Calculated properties

compound  system  theory  ΔE for anion relaxation from the neutral equilibrium structure [eV]
gaseous Cr(CO)4(PH3)  name: tetracarbonyl(phosphine)chromium  ωB97M-V//ωB97X-D3(BJ)  -0.20
gaseous NbCl4(OiPr)  name: tetrachloro(isopropoxo)niobium  ωB97M-V//ωB97X-D3(BJ)  -1.01
gaseous Ni(OH)(iPr-amd)  name: (N,N'-diisopropylacetamidinato)(hydroxo)nickel  ωB97M-V//ωB97X-D3(BJ)  -0.35